Na3Li2InO4 (C2) was studied in DFT-HSE06 (remark: doubtful: the cell and its end members may not have kept one structure), where its mixing energy relative to Li5InO4 and Na5InO4 in the C2/m structure equals 58.44 meV atom⁻¹.